crystal; space group; functional; remark; result
LuGa2N3; Imm2; HSE06; -; theoretical Eg^dir 3.283 eV
BaZnO2; Cmcm, no. 63; HSE06; -; theoretical E_gap 3.85 eV
Ca2Ta2O7; C2/m; HSE06; -; theoretical Eg^dir 6.384 eV
La2In3Ge; Pmm2, no. 25; AM05; doubtful; mean density of states in a window of roughly ±0.2 eV centred on EF 0.515 states/eV per atom